Calculated properties

We ran DFT (r2SCAN) on LaIr2B2C [No. 139] and found that its states at the Fermi level per eV per atom of its element (La 5d) is 0.25, its states at the Fermi level per eV per atom of its element (La 4f) is 0.066, its states at the Fermi level per eV per atom of its element (Ir 5d) is 0.55, its states at the Fermi level per eV per atom of its element (B 2p) is 0.14 and its states at the Fermi level per eV per atom of its element (C 2p) is 0.40.